First-principles data

Q: What does r2SCAN+D3(BJ) give for aluminum replacing selenium (site 3 of 4) in δ-gallium(II) selenide (site fraction 1/24) (remark: doubtful: the moment doesn't fit the electron count, so bands are partly filled on this k-mesh)?
A: The net spin moment of the cell is 0.750 μB and the largest spin moment on one atom is 0.111 μB.

Q: What does DFT (PBEsol) give for V₂CuGa in P2₁/m, #11?
A: The lowest optical phonon at the zone centre (negative if imaginary) is 77.88 cm⁻¹.

Q: What does optB88-vdW give for Mg₅In₂Ga in I4/mmm, #139?
A: The density of states within about 0.2 eV of the Fermi level is 0.407 states/eV per atom.

Q: What does r2SCAN meta-GGA give for MnPd₆Bi in P4/mmm, #123?
A: The volume is 16.1 Å³/atom.

Q: What does TASK give for ScAg8 in I4/mmm?
A: The density of states within about 0.2 eV of the Fermi level is 0.397 states/eV per atom.

Task: estimate the MS-PBEl result for MgCu2Zn6 in C2/m.
Answer: calculated band gap 0.00 eV

Q: What does HSE06 hybrid DFT give for HgSb₂Se₂Cl₂ in C2/m, #12?
A: The formation energy is -0.44 eV/atom.

Q: What does DFT (PBEsol) give for the (1 0 0) surface plane of Y₅AuSe₄ in I4/m, #87 (18.1 Å thick film)?
A: The density of states within about 0.2 eV of the Fermi level is 0.485 states/eV per atom.

Q: What does r2SCAN meta-GGA give for neutral antisite mercury on the cadmium sublattice (site 3 of 3) in Cd₃HgSe₂Te₂ in Pm, #6 (cell size N_atoms = 32)?
A: The calculated gap between filled and empty levels is 0.062 eV.

Q: What does HSE06 hybrid DFT give for the (101) surface of Zr2PdZn2 in P4/mbm (10.0 Å film)?
A: The calculated band gap is 0.00 eV.

Q: What does r2SCAN meta-GGA give for the (1 0 0) surface plane of AgSn in I4/m, #87 (15.9 Å thick film)?
A: The density of states within about 0.2 eV of the Fermi level is 0.401 states/eV per atom.

Task: estimate the rMS-RPBEl result for CoSe in R-3m.
Answer: calculated band gap 0.00 eV